crystal  method  result
oxygen on Mo(110) at +6% strain  PET-MAD (a learned potential)  Ead of O at 1/4 ML coverage -5.07 eV; E_ads(O) from 1/4 to 1/2 ML -4.90 eV; E_ads(O) from 1/2 to 1 ML -4.36 eV; ω⊥ of adsorbed O at θ = 1/4 ML 426 cm-1
(213̄0) grain boundary in ruthenium with sulfur occupying interstitial position 2  PET-MAD (a learned potential)  per-defect segregation energy -1.44 eV; EGB 0.75 J m-2; GB expansion eGB 0.719 angstrom
O2 on Tc(0001) at -4.8% strain, with oxygen at 3/4 ML  r2SCAN (VASP)  activation barrier for dissociation of O₂ 0.26 eV; energy change on dissociative chemisorption of O₂ -6.07 eV; Φ before O₂ adsorption 6.56 eV
a Σ5(310) grain boundary in Cu with S in hole 1 and its roomy atom taken out  LDA (SIESTA, on a learned potential's structure, single-ζ)  RA 1.187 fΩ m²
substitutional P on Si site 2 (2 Ti, 2 Ge and 1 Si neighbors) in plane 1 of the amorphous Ti₀.₅₀(Si,Ge)0.50/Si₀.₅Ge₀.₅ interface (sample 16)  r2SCAN (VASP, relaxed)  ΔE_seg (bulk reference) -1.04 eV; change in electron Schottky barrier height -0.176 eV; ΔV on dopant incorporation -0.940 Å3
substitutional As on Si site 1 (1 Ge and 3 Si neighbors) in layer 4 of the a-Ti₀.₅₀(Si,Ge)0.50/Si₀.₅Ge₀.₅ interface (sample 2)  r2SCAN (VASP, relaxed)  ΔE_seg (bulk reference) -0.272 eV; change in electron Schottky barrier height -0.480 eV; ΔV on dopant incorporation 4.74 Å3
interfacial B diffusion step along O-Si⁴⁺-O in thick Si(001)/SiO₂ with interface roughness (model C, site 34, θ(Si-O-Si) = 150° and 149°, q = +1)  DFT-HSE06  E_f (relative to the atom in c-Si and the same-charge host) 2.35 eV; reaction energy of the hop -1.63 eV; hopping barrier 1.77 eV
Be diffusion jump via O-Ge-O, with Ge occupying the Si⁴⁺ site, in SiO₂/Si(110) interface model B (around site 8, ∠Si-O-Si = 129° and 139°)  r2SCAN (CP2K, relaxed)  reaction energy of the hop 0.292 eV; hopping barrier 1.30 eV
a Σ3(112) grain boundary in Mo with O for its roomy atom, in a 2-fold cell  PET-MAD (a learned potential)  per-defect segregation energy -0.364 eV; GB expansion eGB 0.575 angstrom
substitutional Ga on Si site 2 (1 Ge and 3 Si neighbors) in layer 3 of the a-Ti₀.₃₃(Si,Ge)0.67/Si₀.₅Ge₀.₅ interface (sample 4)  a tunnelling model on HSE06 (VASP, unrelaxed, k points: 2)  log₁₀(ρc in Ω·cm²) -9.19
the insertion of In(CH3) into Cl2HSi-SnH3  CCSD(T) at the basis limit  barrier to insertion 67.64 kJ mol⁻¹; ΔE_rxn -69.54 kJ mol⁻¹; singlet–triplet gap of the inserting species 196.70 kJ mol⁻¹
Σ3(112) GB in Mo with a vacancy at the large-volume site and S substituting for Mo at the small-volume site, in a 2× supercell  PET-MAD (a learned potential)  per-defect segregation energy -0.847 eV; EGB 1.21 J m-2; GB expansion eGB 0.848 angstrom
Si migration along Si³⁺–O–Si⁴⁺ at the Si(110)/SiO₂ interface under -0.1% strain (model A, crossing 1, Si–O–Si angle 125°)  PET-MAD (a learned potential)  E_form vs. the atom in crystalline Si 3.13 eV; reaction energy of the hop 0.262 eV; hopping barrier 0.416 eV
Ru (202̄3) grain boundary with interstitial S at site 3 and substitutional O at the loose site  PET-MAD (a learned potential)  per-defect segregation energy -1.21 eV; EGB 0.236 J m-2; GB expansion eGB 0.998 angstrom
Se for Si in plane 1 (site 1, with 1 Ni and 3 Si as neighbours) at a contact of amorphous Ni0.50Si0.50 on Si, sample 4  PET-MAD (a learned potential, unrelaxed)  ΔE_seg (bulk reference) -1.32 eV
Ru (101̄3) grain boundary with interstitial C at site 1 and substitutional S at the loose site  DFT-r2SCAN  per-defect segregation energy -1.19 eV; EGB -0.917 J m-2; GB expansion eGB 1.10 angstrom; RA 0.7523 fΩ m²